DFT results

The (010) surface plane of CoGdSi2 (space group Cmcm) (outermost layer Si, subsurface Gd) was studied in DFT-r2SCAN, where its γ_surf equals 1.71 J/m^2.
The (001) surface plane of Fe3Y4B6 (space group C2/m) (outermost layer half a plane of Fe, subsurface 2 Y) was studied in DFT-r2SCAN, where its γ_surf equals 1.12 J/m^2.
Within r²SCAN+rVV10, the (130) surface plane of MnRb2Te2 (space group Ibam) (outermost layer Rb, subsurface half a plane of Te and RbTe) is found to have a γ_surf of 0.27 J/m^2.
The (100) surface plane of InLa3O6 (space group Cmc21) (outermost layer half a plane of O, subsurface La, half a plane of O and LaInO2) was studied in DFT-r2SCAN, where its γ_surf equals 1.04 J/m^2.
The (110) surface plane of ZnNa2S2 (space group Ibam) (outermost layer Na, subsurface S) was studied in DFT-r2SCAN, where its γ_surf equals 0.48 J/m^2.
Within r²SCAN+rVV10, the (100) surface plane of C24H32CuN4O6 (space group P-1) (outermost layer H (out of CH3), subsurface H (out of CH2), CH (out of CH2), H, CO, CH2 (out of CH3) and H) is found to have a γ_surf of 0.15 J/m^2.
The (111) surface plane of LaCa2SrTe4 (space group P2/m) (outermost layer LaCa2SrTe4, subsurface LaCa2SrTe4) was studied in r²SCAN+rVV10, where its γ_surf equals 0.48 J/m^2.
The (100) surface plane of MnTe2S6 (space group C2/m) (outermost layer S, subsurface Te) was studied in r²SCAN+rVV10, where its γ_surf equals 0.26 J/m^2.
Within r²SCAN+rVV10, the (1-10) surface plane of Cd(H2PO3)2·H2O (space group P-1) (outermost layer H (out of HO), subsurface H, O (out of HO) and O) is found to have a γ_surf of 0.30 J/m^2.
Within r²SCAN+rVV10, the (001) surface of Sn(SCN)F (space group Pnma) (ending in S over SnC) is found to have a γ_surf of 0.14 J/m^2.
Within DFT-r2SCAN, the (010) surface of NaHSO4·H2O (space group Cc) (ending in O (out of HO) over H (out of HO) and H) is found to have a γ_surf of 0.22 J/m^2.
Within r²SCAN+rVV10, the (010) surface of EuUI6 (space group C2/c) (ending in 2 I over EuUI4) is found to have a γ_surf of 0.28 J/m^2.